When a pair of neutral He and Sb atoms in vacuum (lowest state found, φ defined by V(r) = (Z_1Z_2e²/4πε_0r)φ(r)) is calculated with scalar-relativistic r²SCAN (remark: not checked against measurements), the screening function (0.1 Å apart) is 0.466, the screening function (0.125 Å apart) is 0.403, the screening function (0.15 Å apart) is 0.352, the screening function (0.2 Å apart) is 0.280, the screening function (0.25 Å apart) is 0.227 and the screening function (0.3 Å apart) is 0.182.
We ran vdW-DF2 on aniline adsorbed on TiN(111), with a full layer of O in the places of the next N, and H on one O in three (undissociated, 1.08 molecules/nm²) (remark: not checked against measurements; an idealized termination) and found that its adsorption energy (negative if bound) is -0.80 eV.
When the gas-phase dissociative ionization e⁻ + Ru(allyl)(CO)2 → Ru(allyl)(CO) + CO⁺ + 2 e⁻ is calculated with ωB97M-V//ωB97X-D3(BJ) (remark: not checked against measurements), the thermochemical threshold energy at 0 K is 16.12 eV.
When the reaction SiH2Cl2(g) → SiH2Cl* + Cl* (dissociative adsorption; SiH2Cl goes to the P atom and Cl to the Si atom) at the two atoms of one dimer (bare Si and bare P) on otherwise H-terminated Si(001)-(2×1) (2.36 nm² supercell) is calculated with transition-state theory on HSE06-D3(BJ)//r²SCAN+rVV10 (remark: r2SCAN+rVV10 missed its lab check on barriers; a barrierless path may exist; its electronic state is in doubt), the log10 of the rate constant of crossing the barrier in s⁻¹ (from the adsorbed state, 800 °C) is 7.6 and the log10 of the rate constant of crossing the barrier in s⁻¹ (from the adsorbed state, 1000 °C) is 8.3.